Simulation summary

Q: What does PBEsol ΔSCF on r2SCAN geometries give for B on C's site next to interstitial H in 4H-SiC [P63mc] (4H polytype, charge 0, on the C site with 4 Si at 1.89 Å, atom: B with 1 H at 1.18 Å and 4 Si at 1.94 to 2.03 Å, part of the defect) (remark: such values missed their lab check, which had only other elements)?
A: The B 1s XPS chemical shift vs. B on the Si site (q = -1) is -1.87 eV.

Q: What does HSE06 ΔSCF on r2SCAN geometries give for a vacancy of N next to interstitial H in BN [F-43m] (charge 0, atom: B with 1 H at 1.11 Å and 3 N at 1.54 Å, 1.1 Å from the defect) (remark: such values missed their lab check, which had only other elements)?
A: The binding-energy shift of the B 1s photoemission peak from its position in the defect-free material is -2.58 eV.